Formula & Symmetry & System & Theory & Isotropic ⁹Be HFCC a$_{iso}$ [MHz] & ⁹Be dipolar HFC constant A$_{dip}$ (A∥ = A$_{iso}$ + 2A_dip) [MHz] & ⁹Be quadrupole coupling constant [MHz] & η & Spin density integrated over the atom's Voronoi cell [electrons] & Site-projected net spin of s character (PAW sphere) [electrons] \\
\hline
4H-SiC & P6$_{3}$mc, #186 & beryllium dopant on a silicon site, 4H polytype, charge 0, spin 1, on the hexagonal site of Si, about Cs symmetry, nucleus: Be with 3 C at 1.77 to 2.06 Å, part of the defect, 2.06 Å from the atom with the most spin & HSE & 4.89 & 0.87 & -1.39 & 0.43 & 0.129 & -0.006 \\